vdW-DF-C09 predicts that a Sn<sub>Cu</sub> center in trigonal Cu<sub>2</sub>Al<sub>3</sub> in P-3m1 (1 in 12) (remark: doubtful: it includes the strain energy of another functional's geometry) has a substitution energy of 2.29 eV. r2SCAN gives a (010)-oriented Co2CuSrF8 surface in Cmmm (10.8 Å film) (remark: doubtful) a magnetization M of 0.58 Bohr magnetons per atom.